DFT results

RPBE predicts that an Mo monomer on Mo(100) (remark: the same calculation in r2SCAN+rVV10 missed its lab check on barriers; probably depends on the cell's size) has a hopping diffusion barrier in the easiest direction of 1.773 eV and a barrier for exchange with a surface atom of 1.562 eV.
RPBE gives a Cu self-adatom on Cu(100) with 25 at.% Ag in the outermost layer (remark: not checked against measurements; the added element's arrangement is assumed) a hopping diffusion barrier in the easiest direction of 0.530 eV and a barrier for exchange with a surface atom of 0.447 eV.
PBEsol gives a single Cu adatom on Ru(0001) with Pt in a quarter of its top layer (remark: not checked against measurements; the added element's arrangement is assumed) a hopping diffusion barrier in the easiest direction of 0.207 eV.